Simulation summary

monoclinic Mo3S4Se2 (Cm), keeping the Hf3S4Se2 lattice
functional: r²SCAN+rVV10
nearest-neighbor distance averaged over all atoms: 2.420 Å
avg. NN distance at the Mo site (6 neighbors): 2.550 Å

orthorhombic Ta3Mn3Ir3Al2Tl (Imm2)
functional: GGA-PBEsol
remark: without LO-TO splitting
highest Γ-point phonon frequency: 324 cm-1

YFCl2 (P63/mmc), on the lattice of YFBr2
functional: HSE06+D3
calculated E_g: 6.1 eV

RbCrS2 (R3m)
functional: revTPSS
remark: doubtful: it includes the strain energy of another functional's geometry
formation energy: -0.9 eV/atom

orthorhombic Lu2B3C (Imm2)
functional: PET-OMAD-S (machine-learned potential)
G_Hill: 259.3 GPa
Young's modulus E in the Hill approximation: 486.4 GPa
Voigt-Reuss-Hill Poisson ratio ν_VRH: -0.062
longitudinal sound velocity v_l (polycrystalline): 6.793 km/s
transverse wave speed c_T in a polycrystalline solid: 4.942 km/s
elastic Debye temperature θ_D: 730.5 K

tetragonal Li2O (P4_2/mnm), P42/mnm before relaxation
functional: LDA
remark: doubtful: it includes the strain energy of another functional's geometry
ΔE relative to Fm-3m: 78.53 meV atom⁻¹

Co2Al2SiGe (Imma)
functional: LDA
remark: doubtful: it includes the strain energy of another functional's geometry
formation energy: -0.5 eV/atom

MgSbS2Br (C2/m)
functional: HSE
calculated minimum direct band gap: 2.614 eV

rhombohedral CdZn3SeTe3 (R3m)
functional: Hartree-Fock+SOC
calculated E_g: 7.4 eV

KCdI2Br (P4/mmm)
functional: PET-MAD-S 1.6 (machine-learned potential)
remark: without LO-TO splitting
highest Γ-point phonon frequency: 157 cm-1

tetragonal RuPt (P4/mmm), +2.25% shear deformation between [100] and [001]
functional: GGA-PBEsol
density of states N(E) averaged over approximately E_F ± 0.2 eV: 1.367 states/eV per atom
mean Fermi velocity ⟨v_F⟩: 4.928 10⁵ m/s
strain energy per atom: 4.894 meV atom⁻¹
shear stress: 4.939 GPa

tetragonal AuCuGa2Te4 (I-42m)
functional: GGA-PBEsol
G_Hill: 21.24 GPa
Young's modulus E in the Hill approximation: 56.46 GPa
elastic tensor component C11: 73.48 GPa
elastic tensor component C12: 44.75 GPa
elastic tensor component C13: 46.46 GPa
elastic tensor component C33: 72.37 GPa

orthorhombic ScGe (Cmcm)
functional: PET-OMAD-S (machine-learned potential)
remark: without LO-TO splitting
highest Γ-point phonon frequency: 268 cm-1

Hf2NbAl (P4/mmm)
functional: MACE-MPA-0 (machine-learned potential)
remark: without LO-TO splitting
highest Γ-point phonon frequency: 229 cm-1

hexagonal Zr6Si2P (P-62m)
functional: LDA
remark: doubtful: it includes the strain energy of another functional's geometry
formation energy: -0.9 eV/atom

orthorhombic Zn3Se2Te (C222)
functional: PET-OMat-S+D3(BJ) (machine-learned potential)
lowest optical phonon frequency at Γ (imaginary shown as negative): 49.27 cm-1
orientation-averaged phonon thermal conductivity at 300 K: 4.164 W/mK
mean κ_lat of the monoisotopic crystal at T = 300 K: 4.226 W/mK

orthorhombic CsRbTe2 (Pmc2_1), biaxially strained by +2% in the (001) plane
functional: GGA-PBEsol
lowest optical phonon frequency at Γ (imaginary shown as negative): 22.07 cm-1

LaIrNi (P-6m2)
functional: GGA-PBEsol
lowest optical phonon frequency at Γ (imaginary shown as negative): 84.96 cm-1

TiZrSe4 (P-3m1)
functional: r²SCAN+D3(BJ)
lowest optical phonon frequency at Γ (imaginary shown as negative): 27.62 cm-1

orthorhombic MgHgSe2 (Pmn2_1)
functional: PET-OMAD-S (machine-learned potential)
formation energy: -0.7 eV/atom

tetragonal CaCuTeF (P4/nmm)
functional: PBEsol+SOC
hole effective mass m_h* harmonically averaged over directions: 0.393 m_0
G_Hill: 16.48 GPa
Young's modulus E in the Hill approximation: 45.55 GPa
elastic tensor component C11: 121.3 GPa
elastic tensor component C12: 33.71 GPa

Mg2Hg2STe3 (Pmm2)
functional: HSE
calculated E_g: 1.2 eV

tetragonal W2Pt3 (I4/mmm)
functional: GGA-PBEsol
bulk modulus K: 305 GPa

Ca3Sr3As4P2 (P-62m)
functional: MACE-MPA-0 (machine-learned potential)
formation energy: -1.1 eV/atom

rhombohedral Hf2VS3Se3 (R3)
functional: r²SCAN+rVV10
density of states N(E) averaged over approximately E_F ± 0.2 eV: 0.321 states/eV per atom
spin polarization P close to the Fermi level: 75.60 %
maximum local spin moment: 1.371 μB

Y2CuAgSn (Amm2)
functional: r²SCAN
lowest optical phonon frequency at Γ (imaginary shown as negative): 70.82 cm-1

rhombohedral Sn4SSeTe2 (R3m)
functional: revPBE0
average volume per atom: 30 A^3/atom

Pb7Si (P-43m)
functional: rSCAN
formation energy: 0.3 eV/atom

cubic Nd3BaN (Pm-3m)
functional: AM05+U+SOC
net spin moment: 1.9 μ_B/atom

hexagonal TiPtGe (P-62m)
functional: HSE12+SOC
density of states N(E) averaged over approximately E_F ± 0.2 eV: 0.306 states/eV per atom

trigonal Ta2TiCo9 (P-3m1), biaxially strained by +1.5% in the (0001) plane
functional: r²SCAN+SOC
density of states N(E) averaged over approximately E_F ± 0.4 eV: 0.936 states/eV per atom
strain energy per atom: 8.690 meV atom⁻¹
mean biaxial stress (tension positive): 7.999 GPa

monoclinic In2Ge2O7 (P2_1/c)
functional: r²SCAN+D3(BJ)
formation energy: -1.9 eV/atom